YScAl2O6 [P21/c, #14], pressurized to 7.5 GPa by DFT (PBEsol) -> electron effective mass 0.47 m0
Pb3GeSe4, nanosheet by DFT-LDA (remark: doubtful) -> EA 3.32 eV
Li2GaAlO4 [C2/m], +2% biaxial strain in the (001) plane by PBE0@PBE -> calculated direct band gap 6.943 eV
Cu6InSn [P4/mmm] by MACE-MPA-0 (machine-learned potential) -> volume 14.4 Å³/atom
EuGaAl3 [I-4m2, #119], (001) plane strained biaxially by +2% by LAK -> total magnetic moment per atom 1.38 μB/atom
Sb2SeTe2, nanosheet by DFT (PBE) -> IP 4.89 eV
Sr2GaTaO6 [Fm-3m, #225] by PET-OMat-S (machine-learned potential) (remark: without LO-TO splitting) -> top zone-centre optical mode 833 cm-1
Co2ZrV2 [I4/mmm] by PET-OMat-S (machine-learned potential) -> elastic constant C44 44.44 GPa, Hill-averaged Poisson ratio 0.395, isotropic aggregate V_P 5.369 km s⁻¹, v_t (polycrystal) 2.236 km s⁻¹, Θ_D (elastic) 306.9 K
ordered Hf0.5Zr0.5N [P-3m1, #164], same cell size and shape as HfMoN2 by HSE06 hybrid DFT -> calculated band-gap energy 0.00 eV
La2ZnVO6 [P4/mmm, #123] by DFT (PBEsol) -> theoretical density 6.966 g/cm³, average nearest-neighbor distance 2.054 Å, cell length a 3.838 Å, c-axis length 7.934 Å, ⟨d⟩ from the La site to its 12 NNs 2.750 Å
In2Si2O7 [C2/m, #12] by HSE06@PBE -> calculated band-gap energy 4.44 eV
CoCuHg4 [P6222] by DFT (PBE) -> total magnetic moment per atom 0.17 μB/atom
Hf2NbN3 [I4/mmm], -1.2% uniaxial strain along [001] by MACE-MPA-0 (machine-learned potential) -> volume 11.4 Å³/atom
rock-salt InSb by r2SCAN meta-GGA -> density of states within about 0.2 eV of the Fermi energy 0.608 states/eV per atom, ⟨v_F⟩ 9.790 10⁵ m/s
Hg6SSe4Te [P3m1, #156] by DFT (PBE) (remark: without LO-TO splitting) -> top zone-centre optical mode 229 cm-1
Hf2VNbO8 [Pmm2] by PBE+U -> total magnetic moment per atom 0.17 μB/atom